formula  space group  system  method  remark  result
MgRu6As2P2  Amm2  +2% biaxial strain in the (001) plane, other dimensions held  DFT (PBE)  -  electronic DOS in a window of about ±0.4 eV centered on the Fermi energy 0.674 states/eV per atom; strain-induced change in total energy 15.53 meV atom⁻¹; average in-plane stress (tensile positive) 8.387 GPa
simple cubic Sb  -  -  PBE+D3(BJ)  doubtful  electronic DOS in a window of about ±0.4 eV centered on the Fermi energy 0.493 states/eV per atom; relative energy E_rel (reference: R-3m structure) 45.53 meV atom⁻¹